When the reaction O-Cu(hfac)* + N2H4 → O-Cu(NHNH2)* + Hhfac (co-reactant's ligand exchange; following O-H* + Cu(hfac)2 → O-Cu(hfac)* + Hhfac; the grafted Cu is bonded to one O of the surface) on α-cristobalite SiO2(101) with 4.9 single silanols per nm² (1.63 nm² cell) is calculated with transition-state theory on rev-vdW-DF2//r2SCAN+rVV10 (remark: r2SCAN+rVV10 missed its lab check on barriers; the products lie above the transition state), the log10 r (r in s⁻¹ per free site), from the gas phase at 1 Torr and 300 °C is 3.3, the log10 r (r in s⁻¹ per free site), from the gas phase at 1 Torr and 400 °C is 3.1, the log10 of the surface reaction rate constant in s⁻¹, starting from the adsorbed state, at 100 °C is -1.4, the log10 of the surface reaction rate constant in s⁻¹, starting from the adsorbed state, at 200 °C is 1.7, the log10 of the surface reaction rate constant in s⁻¹, starting from the adsorbed state, at 300 °C is 3.8 and the log10 of the surface reaction rate constant in s⁻¹, starting from the adsorbed state, at 400 °C is 5.2.